DFT results

compound	symmetry	system	theory	remark	result
3C-SiC	F-43m	Pb on C's site, neutral, 1e20 defects/cm³	HSE06 (partly with r2SCAN force constants) + T-matrix and Boltzmann transport	the same calculation in r2SCAN missed its lab check	reduction in lattice thermal conductivity at 300 K 72 %; increase in thermal resistivity at 300 K 4.7 m K/kW
GaAs	-	Ti_Ga, q = +1, defect density 1×10²⁰ cm⁻³, without phonon-carrier scattering	PBEsol (partly with r2SCAN force constants) + T-matrix and Boltzmann transport	the same calculation in r2SCAN missed its lab check on dopants that give free carriers; the defect's scattering is probably a little low; from a small supercell, whose images affect the defect strongly	reduction in lattice thermal conductivity at 300 K 39 %; increase in thermal resistivity at 300 K 18 m K/kW
cubic BAs	-	N_As, electrically neutral, 1x10^20 defects/cc	r2SCAN + T-matrix and Boltzmann transport	this method missed its lab check	reduction in lattice thermal conductivity at 300 K 85 %; increase in thermal resistivity at 300 K 3.9 m K/kW
α-Al2O3	R-3c	As_O, defects of charge -1 at 1×10²⁰ cm⁻³, no scattering by free electrons or holes, mean over crystal directions	HSE06 (partly with r2SCAN force constants) + T-matrix and Boltzmann transport	the same calculation in r2SCAN missed its lab check on dopants that give free carriers; the defect's scattering is probably a little low	reduction in lattice thermal conductivity at 300 K 36 %; increase in thermal resistivity at 300 K 15 m K/kW
zinc-blende BP	F-43m	interstitial Cr, neutral, 1e20 defects/cm³	r2SCAN + T-matrix and Boltzmann transport	this method missed its lab check	reduction in lattice thermal conductivity at 300 K 63 %; increase in thermal resistivity at 300 K 3.6 m K/kW
MgO	-	B_Mg, neutral charge state, spin S = 1/2, off-site relaxation of boron, concentration 1x10^20 cm^-3	PBEsol (partly with r2SCAN force constants) + T-matrix and Boltzmann transport	the same calculation in r2SCAN missed its lab check; leaves out scattering by the defect's spin or reorientation	reduction in lattice thermal conductivity at 300 K 27 %; increase in thermal resistivity at 300 K 6.8 m K/kW
ZnInGaO4	R3m	Ca_In, modeled as ordered, 1 x 10^20 defects per cm^3 of charge -1, ignoring phonon scattering by free carriers, mean over all directions	r2SCAN + T-matrix and Boltzmann transport	this method missed its lab check on dopants that give free carriers; the defect's scattering is probably a little low; the real, disordered material conducts heat much less well; probably a little high, from the phonon mesh	reduction in lattice thermal conductivity at 300 K 7.2 %; increase in thermal resistivity at 300 K 3.1 m K/kW
C	Fd-3m	Ce on C's site, charge +2, no free-carrier scattering, 1e20 defects/cm³	HSE06 (partly with r2SCAN force constants) + T-matrix and Boltzmann transport	the same calculation in r2SCAN missed its lab check on dopants that give free carriers; from a small supercell, whose images affect the defect strongly	reduction in lattice thermal conductivity at 300 K 85 %; increase in thermal resistivity at 300 K 2.1 m K/kW
bixbyite In2O3	-	Cu_In, In site with S6 symmetry, charge state +2, free-carrier scattering neglected, defect concentration 1 × 10²⁰ cm⁻³	PBEsol (partly with r2SCAN force constants) + T-matrix and Boltzmann transport	the same calculation in r2SCAN missed its lab check on dopants that give free carriers; the defect's scattering is probably a little low; sensitive to a small gap between the defect's levels	reduction in lattice thermal conductivity at 300 K 9.9 %; increase in thermal resistivity at 300 K 8.6 m K/kW
Si	-	N_i, neutral charge state, 1 unpaired electron, defect concentration 1 × 10²⁰ cm⁻³	HSE06 (partly with r2SCAN force constants) + T-matrix and Boltzmann transport	the same calculation in r2SCAN missed its lab check; leaves out scattering by the defect's spin or reorientation; from a small supercell, whose images affect the defect strongly	reduction in lattice thermal conductivity at 300 K 40 %; increase in thermal resistivity at 300 K 3.8 m K/kW
GaN	-	Cd_Ga, defects of charge -1 at 1×10²⁰ cm⁻³, no scattering by free electrons or holes, mean over crystal directions	HSE06 (partly with r2SCAN force constants) + T-matrix and Boltzmann transport	the same calculation in r2SCAN missed its lab check on dopants that give free carriers; the defect's scattering is probably a little low	reduction in lattice thermal conductivity at 300 K 47 %; increase in thermal resistivity at 300 K 3.8 m K/kW
β-Si3N4	P63/m	H_i, defects of charge +1 at 1×10²⁰ cm⁻³, no scattering by free electrons or holes, mean over crystal directions	HSE06 (partly with r2SCAN force constants) + T-matrix and Boltzmann transport	the same calculation in r2SCAN missed its lab check on dopants that give free carriers; the defect's scattering is probably a little low; this method makes the pure crystal's conductivity far too high; a defect's relative effect may be much too large	reduction in lattice thermal conductivity at 300 K 14 %
AlAs	-	Mg_i, q = +2, defect density 1×10²⁰ cm⁻³, without phonon-carrier scattering	HSE06 (partly with r2SCAN force constants) + T-matrix and Boltzmann transport	the same calculation in r2SCAN missed its lab check on dopants that give free carriers; the defect's scattering is probably a little low	reduction in lattice thermal conductivity at 300 K 48 %; increase in thermal resistivity at 300 K 9.1 m K/kW
wurtzite AlN	P63mc	Li on Al's site, charge -2, no free-carrier scattering, 1e20 defects/cm³, averaged over directions	r2SCAN + T-matrix and Boltzmann transport	this method missed its lab check on dopants that give free carriers; the defect's scattering is probably a little low	reduction in lattice thermal conductivity at 300 K 35 %; increase in thermal resistivity at 300 K 1.6 m K/kW
zinc-blende GeSi	F-43m	Se on Ge's site, ordered model, charge +1, 1 unpaired electron, no free-carrier scattering, 1e20 defects/cm³	HSE06 (partly with r2SCAN force constants) + T-matrix and Boltzmann transport	the same calculation in r2SCAN missed its lab check on dopants that give free carriers; leaves out scattering by the defect's spin or reorientation; from a small supercell, whose images affect the defect strongly; the real, disordered material conducts heat much less well	reduction in lattice thermal conductivity at 300 K 68 %; increase in thermal resistivity at 300 K 16 m K/kW
monoclinic Ga2O3	-	H_i, defects of charge +1 at 1×10²⁰ cm⁻³, no scattering by free electrons or holes, mean over crystal directions	HSE06 (partly with r2SCAN force constants) + T-matrix and Boltzmann transport	the same calculation in r2SCAN missed its lab check on dopants that give free carriers; the defect's scattering is probably a little low; probably a little high, from the phonon mesh	reduction in lattice thermal conductivity at 300 K 5.2 %; increase in thermal resistivity at 300 K 3.4 m K/kW
zinc-blende AlP	F-43m	interstitial O, charge -2, no free-carrier scattering, 1e20 defects/cm³	r2SCAN + T-matrix and Boltzmann transport	this method missed its lab check on dopants that give free carriers; the defect's scattering is probably a little low	reduction in lattice thermal conductivity at 300 K 54 %; increase in thermal resistivity at 300 K 11 m K/kW
GaP	-	Ta_Ga, neutral charge state, spin moment 2 μB, defect density 1×10²⁰ cm⁻³	HSE06 (partly with r2SCAN force constants) + T-matrix and Boltzmann transport	the same calculation in r2SCAN missed its lab check; leaves out scattering by the defect's spin or reorientation; from a small supercell, whose images affect the defect strongly	reduction in lattice thermal conductivity at 300 K 67 %; increase in thermal resistivity at 300 K 18 m K/kW
BN	F-43m	interstitial Li, charge +1, no free-carrier scattering, 1e20 defects/cm³	PBEsol (partly with r2SCAN force constants) + T-matrix and Boltzmann transport	the same calculation in r2SCAN missed its lab check on dopants that give free carriers; the defect's scattering is probably a little low	reduction in lattice thermal conductivity at 300 K 25 %; increase in thermal resistivity at 300 K 0.38 m K/kW
InP	-	Cl_P, q = +2, defect density 1×10²⁰ cm⁻³, without phonon-carrier scattering	HSE06 (partly with r2SCAN force constants) + T-matrix and Boltzmann transport	the same calculation in r2SCAN missed its lab check on dopants that give free carriers; the defect's scattering is probably a little low	reduction in lattice thermal conductivity at 300 K 71 %; increase in thermal resistivity at 300 K 35 m K/kW